non-crystalline Ga-Zn oxide of metal composition Ga:Zn = 5:1, O atom (neighbours Ga at 1.79 Å (which has 4 O), Ga at 1.81 Å (4 O)), non-defective cell, melt-quench realization 3, spectrum broadened by 1 eV, photon energies calibrated using the experimental ZnO peak by LAK with a full core hole on r²SCAN geometries (remark: not checked against measurements; a learned potential made the glass) => absolute height of the 1st of 2 peaks in the oxygen K-edge absorption spectrum 1.16 Mb, O K-edge XANES peak height (absolute cross section, 2nd of 2 peaks) 0.64 Mb
bare Ge(100) p(2×2) surface with tilted dimers, surface Ge atom (bonded to 3 Ge, and to Al of the adsorbate; 0.3 Å below the adsorbate-free surface's top heavy atom; one of 2 alike) beside the adsorbed product of the step AlMe2* → AlMe* + Me* (earlier: AlMe3 monomer dissociates at its bond to Me), surface coverage 0.78 nm⁻² by r²SCAN+rVV10 (remark: the product may have lower forms) => shortest Ge–Ge bond length 2.51 Å, longest Ge-Ge bond distance 2.52 Å, surface–adsorbate Ge–Al bond length 2.49 Å
bare Cu(111), surface Cu atom (bonded to 9 Cu, and to C of the adsorbate; 0.2 Å above the adsorbate-free surface's top heavy atom; one of 2 alike) beside intact adsorbed RuCpEt(CO)2, coverage 1.14 per nm² by PBEsol ΔSCF on r²SCAN+rVV10 geometries (remark: its lab check passed, but had no case like this) => Cu 2p3/2 BE (vs. E_F, one-point calibration to experiment) 933.24 eV, binding energy offset of the copper 2p3/2 photoemission peak from the substrate's own peak 0.42 eV
bond cleavage in HCHO* to yield HCO* and H* on Ir(111) with an acetylacetonate adlayer of 3.1 ligands nm⁻², 1.61 nm² cell, acac: acetylacetonate by RPBE//rev-vdW-DF2 (remark: the layer rearranges into a higher form than its reference, and a lower one may exist; the layer has a lower arrangement that the search missed; the search may have missed a lower arrangement of the layer; the saddle is mainly another motion than the bond's breaking; the reactant is unbound in this method, so this means little) => activation energy from the adsorbed reactant 0.10 eV
amorphous HfO2, one triplet O2 molecule by r²SCAN on r²SCAN+rVV10 geometries (remark: not checked against measurements; a learned potential made the glass; the search can miss sites where the gas takes an electron or reacts; for the intact gas, which may also react with the glass; may be too low, as a cell with no path isn't counted; in some cells the gas only turns or shifts at the saddle, or the gas is partly an ion, which semilocal DFT favours, or some of the gas's spin passes to the glass, or a lower path may be missing, or the top is approximate, as no saddle converged) => median activation energy of permeability for 4 model cells (peak of the lowest-barrier path across the glass, gas-phase reference) 3.87 eV, 4-cell median of the bottleneck energy on the easiest diffusion path through the glass, relative to the most stable site 2.47 eV
Cl-doped α-Ga2O3 (R-3c) with 2.08% of the O sites substituted (1.3×10²¹ cm⁻³), neutral dopants in a periodic supercell, undoped r2SCAN lattice parameters, without SOC by DFT (r2SCAN) (remark: not checked against measurements) => E_F − E_CBM 1.272 eV
reaction SiH3Cl* → SiH3* + Cl* on Co/Si-terminated CoSi(100) precovered with 1.9 (Cp) per nm², in-plane cell area 1.56 nm² by harmonic transition-state theory on RPBE//rev-vdW-DF2 (remark: it may split as it lands; the barrier may be too high, as the path starts above the reactants' lowest state) => decadic logarithm of the forward rate coefficient in s⁻¹ at 200 °C 6.6, decadic logarithm of the forward rate coefficient in s⁻¹ at 300 °C 7.7, decadic logarithm of the forward rate coefficient in s⁻¹ at 400 °C 8.5
non-crystalline In-Zn oxide of metal composition In:Zn = 1:2, O atom (of those within 4 Å) whose 1s level changes most at an O vacancy (charge +2) by r²SCAN with a full core hole (remark: such values missed their lab check; a learned potential made the glass; some sites aren't minima in HSE06; some sites include a lasting rearrangement of the glass) => defect-induced shift of the O K-edge XANES centroid for the same atom (mean of the 10 sites with 1 In + 3 Zn coordination) -0.22 eV, ΔE_centroid(O K-edge), defect minus pristine at the same atom, mean of 5 sites bonded to 4 Zn -0.14 eV
reaction Si2H6* + F* → SiH3SiH2* + HF* on Ru/Si-terminated CsCl-type RuSi(110) precovered with 12.3 F per nm², in-plane cell area 0.97 nm² by harmonic transition-state theory on r²SCAN+rVV10//rev-vdW-DF2 (remark: the same calculation in rev-vdW-DF2 missed its lab check on clean surfaces' barriers; the surface itself rearranges; the layer rearranges into a lower form than its reference; an adsorbed state may be short-lived; it may split as it lands; the layer has a lower arrangement that the search missed; may include a further rebuilding of the surface; only an estimate, as no saddle converged) => log10 of the forward rate coefficient in s⁻¹ per surface site at 200 °C, for unit coverages of the reactants -0.1, log10 of the forward rate coefficient in s⁻¹ per surface site at 300 °C, for unit coverages of the reactants 1.6, log10 of the forward rate coefficient in s⁻¹ per surface site at 400 °C, for unit coverages of the reactants 2.9
amorphous InGaZnO4 of low density (5.24 g/cm³), O atom (neighbours Zn at 1.91 Å (which has 3 O), Ga at 1.91 Å (3 O), Zn at 1.92 Å (4 O), Zn at 2.11 Å (4 O); 2.74 Å from the defect) at an O vacancy (charge 0; the missing O was bonded to 1 In, 1 Ga and 1 Zn; nearest metals In at 1.4 Å, Ga at 1.4 Å, Zn at 2.6 Å, Zn at 3.4 Å and Zn at 3.5 Å), 1 eV broadening, energy scale calibrated to ZnO's measured peak by LAK with a full core hole on r²SCAN geometries (remark: not checked against measurements; a learned potential made the glass) => absolute height of the 1st of 4 peaks in the oxygen K-edge absorption spectrum 0.99 Mb, O K-edge XANES peak height (absolute cross section, 2nd of 4 peaks) 0.86 Mb, O K-edge XANES peak cross-section (peak 3 of 4) 0.53 Mb, oxygen K-edge X-ray absorption cross section at peak 4 of 4 0.41 Mb
Re in P63/mmc, No. 194, vacancy-trapped carbon, C coordinated by 5 Re, vacancy formation energy included, C referenced to diamond by DFT (r2SCAN) (remark: not checked against measurements) => energy of solution ΔE_sol (ZPE not included) 2.79 eV
OH-terminated α-cristobalite SiO2(101) with 4.9 single Si-OH groups per nm², band of the bend of OH bonded to In (mixed with the torsion of OH bonded to Si; the lower in wavenumber of 2 such; one mode per cell) at the reacting site after the step In-O-H* + HfCl4 → In-O-HfCl3* + HCl (earlier: InMe3 binds at O-H and loses Me as CH4, then H2O replaces the grafted group's Me with OH, releasing CH4 (twice)), in-plane cell area of 1.6 nm² by r²SCAN+rVV10 (remark: such values missed their lab check in r2SCAN+rVV10; the product may have lower forms) => harmonic normal-mode frequency 763 cm-1, harmonic band position after H → D exchange 559 cm-1
Si-terminated CoSi2(111)/Ru(0001) coincidence interface containing interstitial F, 1 solute per 0.86 nm², 7:13 surface unit cell match, twist angle 5.2°, Ru strain 2% and 2% by DFT (r2SCAN) (remark: this method missed its lab check; an idealized interface, with no sites tried inside the Ru; the conductor would break within itself first) => Δ(2γ_int) per solute atom in the Rice-Wang model, solute on the Ru fracture surface (negative = embrittling) -2.16 eV, W_sep(segregated) − W_sep(clean), solute on the Ru free surface -0.40 J/m²
atomic nitrogen occupying a subsurface interstice of the stepped Rh(211) facet, most favorable subsurface site in the 2.15–4.3 Å depth range for the most weakly adsorbed atom at a coverage of 5.6 N atoms per nm² (4 per supercell), the rest left on the surface by rev-vdW-DF2 => maximum host displacement Δr_max due to all N atoms in the cell 0.23 Å, elastic energy stored in the cell's host lattice by all its nitrogen atoms 1.10 eV
the gas-phase ligand exchange SiH2ClCH3 + SiH4 → SiH3Cl + SiH3CH3 by ωB97X-D3(BJ) => Δ‡S at 298 K and 1 bar (singlet PES, referenced to separated reactants) -157.9 J/(mol K), zero-point vibrational energy contribution to the enthalpy of activation from separated reactants along the singlet path 10.2 kJ/mol
a-GeO2, reaction Ge-O + NH3 → Ge-NH2 + H-O of one molecule with one Ge-O bond, one chosen typical bond, 1.76 Å, Ge under attack bonded to O at 1.74, 1.75, 1.76, 1.77 Å, leaving O with 2 Ge inclined 126° to the bond by PBE0-D3(BJ) on r²SCAN+rVV10 geometries (remark: barely checked against measurements; a learned potential made the glass; other bonds change too; probably about 0.2 eV too low, to judge by coupled cluster on molecules; the highest of 2 saddles; includes the molecule's move from another atom, where it may react more easily; the attacked bond doesn't fully break; a higher saddle may lie on the way) => E_TS − E(lowest state of the molecule beside the bond) 1.84 eV
Si₂=N• dangling bond with added F near the polar-face Si3N4/Al0.25Ga0.75N interface, 1.8 Å inside the a-Si3N4 layer, measured from interface 2 with the N-face (000-1) of Al0.25Ga0.75N by hybrid DFT (HSE06) (remark: one site in one model; the site was built around H, so may be tight; a lower structure may be missing; the passivant doesn't stay bonded at the defect; the defect moves or rebonds away from this site; not checked against measurements) => E_pass (vs. F2 molecules, E_F at Al0.25Ga0.75N midgap, exothermic if negative) -1.50 eV, ΔE_r of passivation by HF releasing 1/2 H2 (ΔE_r < 0 exothermic), E_F = midgap of Al0.25Ga0.75N 1.40 eV
non-crystalline In-Zn oxide of metal composition In:Zn = 5:1, In atom (bonded to 5 O; 3.76 Å from the defect) at an O vacancy holding one H (charge -1; as H on metal; the missing O was bonded to 4 In; nearest metals In at 1.9 Å, In at 2.0 Å, In at 2.3 Å, In at 2.9 Å and Zn at 3.7 Å) by LAK on r²SCAN geometries (remark: such values missed their lab check, which had only other elements; a learned potential made the glass; it may ionize in a larger cell; metals trap two of the electrons, and in HSE06 such forms are almost never as stable as charge +1) => indium-115 quadrupolar coupling C_Q 232 MHz
aqueous conversion of [Mn(C2H6O7P2)(H2O)4]⁺ (octahedral, quintet, ligand bound by 2 phosphoryl O, protonated at alcohol O and phosphoryl O ×2) to [Mn(C2H7O7P2)(OH)(H2O)3]⁺ (octahedral, quintet, ligand bound by 2 phosphoryl O, protonated at alcohol O and phosphoryl O ×3), balanced by liquid water; ligand, in any protonation state: 1-hydroxyethane-1,1-diphosphonate by ωB97M-V/SMD//B3LYP-D4 with 12 explicit outer waters and a learned potential's vibrations (remark: not checked against measurements; unsure by about 10 kJ/mol) => standard Gibbs energy change at 25 °C 42.0 kJ/mol
NbSi2 in P6222, No. 180, Y incorporated on the Si sublattice (Y_Si), chemical potentials bounded by the elemental phases or spontaneous vacancy formation, competing compounds not considered by DFT (r2SCAN) (remark: not checked against measurements) => heat of solution of bulk yttrium at the Nb-rich limit 2.05 eV, heat of solution of bulk yttrium at the Si-rich limit 2.86 eV
amorphous Ga2O3, O atom (neighbours Ga at 1.82 Å (which has 4 O), Ga at 1.93 Å (5 O), Ga at 1.95 Å (5 O)), defect-free, quenched sample 8, 1 eV broadening, energy scale calibrated to ZnO's measured peak by r²SCAN with half a core hole (remark: not checked against measurements; a learned potential made the glass) => absolute height of the 1st of 4 peaks in the oxygen K-edge absorption spectrum 1.17 Mb, O K-edge XANES peak height (absolute cross section, 2nd of 4 peaks) 0.94 Mb, O K-edge XANES peak cross-section (peak 3 of 4) 0.70 Mb, oxygen K-edge X-ray absorption cross section at peak 4 of 4 0.69 Mb
clean (110) surface of molybdenum, Ti atom (bonded to 4 Br, and to 4 Mo of the surface) of intact adsorbed TiBr4, surface coverage 0.89 nm⁻² by r²SCAN ΔSCF on r²SCAN+rVV10 geometries (remark: not checked against measurements; partly dissociated, with a bond stretched by over 18%; at best metastable, as a reacted form is lower; less sure for a transition metal in a compound) => Ti 2p3/2 BE shift from Ti with 4 bonded Br neighbors in TiBr4 vapor (WF of the adsorbate-free surface added) -5.61 eV, titanium 2p3/2 chemical shift (initial-state part, relative to titanium bonded to 4 Br in TiBr4 vapour, after adding the work function of the surface without adsorbates) -2.32 eV, final-state (FS) term of the Ti 2p3/2 CLS (ref. Ti bound to 4 Br in TiBr4 gas, adsorbate-free surface WF added) -3.29 eV
amorphous In-Zn oxide (In:Zn = 1:3), O atom (bonded to 2 In and 2 Zn; 3.87 Å from the defect) at an O vacancy (charge 0; the missing O was bonded to 1 In and 3 Zn; nearest metals Zn at 1.8 Å, Zn at 1.9 Å, In at 2.2 Å, Zn at 2.8 Å and Zn at 3.4 Å) by LAK on r²SCAN geometries (remark: such values missed their lab check; a learned potential made the glass) => ¹⁷O QCC (C_Q) 1.30 MHz
initially bare α-Al2O3(1-102), after replacing 4.1 O per nm² by S, 1.22 nm² cell by r²SCAN+rVV10 => ΔE_vac vs. the unmodified surface (referenced to the potential deep in the slab) 1.67 eV